Crystal & Space group & System & Theory & Remark & Result \\
\hline
baddeleyite-type HfO$_{2}$ & - & interstitial copper (Cu$_\text{i}$), net spin 0 μB at charge +1 and 1 μB at charge 0 & DD-r2SCAN & one charge is never the lowest (negative U) & ΔQ (+1/0) 3.09 amu^½ Å; largest atomic displacement between the +1 and 0 charge states 0.18 angstrom \\
α-quartz SiO2 & P3221 & interstitial O, net spin 0 μB at charge 0 and 1 μB at charge -1 & HSE & - & ΔQ (0/-1) 5.71 amu^½ Å; largest atomic displacement between the 0 and -1 charge states 0.59 angstrom \\